Computed values

the formation of 2 OH_ads from H$_2$O$_2$_ads on the Ir(111) surface initially covered with 1.9 × 10¹⁴ Cp per cm² (simulation cell of 1.61 nm² in the surface plane) was studied in rev-vdW-DF2 (remark: this method missed its lab check on clean surfaces' barriers; the layer has a lower arrangement that the search missed; any barrier to entering the layer is left out), where its energy of the transition state relative to the gas-phase reactant equals -0.65 eV.
the reaction Ru(EtCp)2* → Ru(cyclo[C(CHCH3)CHCHCHCH])(EtCp)* + H* on Ru(0001) precovered with 7.5 CO per nm² (1.59 nm² cell) was studied in optB88-vdW//rev-vdW-DF2 (remark: the same calculation in rev-vdW-DF2 missed its lab check on clean surfaces' barriers; any barrier to entering the layer is left out), where its energy of the transition state relative to the gas-phase reactant equals -1.20 eV.
the reaction SiH3CH3* → CH3* + SiH3* on Si-terminated IrSi(011) (axes b < a < c) precovered with 2.5 CH2CHCH2 per nm² (1.57 nm² cell) was studied in RPBE//rev-vdW-DF2, where its energy of the transition state relative to the gas-phase reactant equals 2.89 eV and its energy of the transition state less that on the clean surface, both relative to the gas equals 1.00 eV.
the reaction AlH3(N(CH3)3)* → AlH2(N(CH3)3)* + H* on Al/Sc-terminated Al3Sc(111) precovered with 2.5 (MeCp) per nm² (simulation cell of 2.03 nm² in the surface plane) was studied in rev-vdW-DF2 (remark: this method missed its lab check on clean surfaces' barriers; the surface itself rearranges; may include a further rebuilding of the surface), where its energy of the transition state relative to the gas-phase reactant equals -0.58 eV.
CH$_3$CH$_2$I(ads) → C$_2$H$_5$(ads) + I(ads) on MeCp-covered Rh(111) (1.9 MeCp/nm²) (simulation cell of 1.57 nm² in the surface plane) was studied in optB88-vdW//rev-vdW-DF2 (remark: the same calculation in rev-vdW-DF2 missed its lab check on clean surfaces' barriers; any barrier to entering the layer is left out), where its energy of the transition state relative to the gas-phase reactant equals -0.83 eV.
the reaction RuO$_4$* → RuO$_3$* + O* on Ru/Si-terminated CsCl-type RuSi(110) with 4.1 N(CH$_3$)$_2$ per nm² preadsorbed (simulation cell of 0.97 nm² in the surface plane) was studied in r2SCAN+rVV10//rev-vdW-DF2 (remark: the same calculation in rev-vdW-DF2 missed its lab check on clean surfaces' barriers; the surface itself rearranges; the layer rearranges into a higher form than its reference, and a lower one may exist; only an estimate, as no saddle converged), where its energy of the transition state relative to the gas-phase reactant equals -3.88 eV and its energy of the transition state less that on the clean surface, both relative to the gas equals 0.66 eV.
the reaction Ti(CH3)Cl3* → Ti(CH2)Cl3* + H* on Al-terminated γ-TiAl(110) precovered with 8.8 Cl per nm² (simulation cell of 1.37 nm² in the surface plane) was studied in r2SCAN+rVV10//rev-vdW-DF2 (remark: the same calculation in rev-vdW-DF2 missed its lab check on clean surfaces' barriers; the layer has a lower arrangement that the search missed; the surface itself rearranges; counts from the reactant's rearranged layer; the search may have missed a lower arrangement of the layer; may include a further rebuilding of the surface; the layer is metastable; the slab's lower magnetic state isn't used), where its energy of the transition state relative to the gas-phase reactant equals 0.84 eV.
the surface reaction Al(CH$_3$)$_3$(ads) → Al(CH$_3$)$_2$(ads) + CH$_3$(ads) on Al/Rh-terminated RhAl(110) with preadsorbed Rh at a coverage of 15.8 nm⁻² (simulation cell of 1.01 nm² in the surface plane) was studied in optB88-vdW//rev-vdW-DF2 (remark: the same calculation in rev-vdW-DF2 missed its lab check on clean surfaces' barriers; only an estimate, as no saddle converged; further bonds break past the saddle), where its energy of the transition state relative to the gas-phase reactant equals -2.42 eV.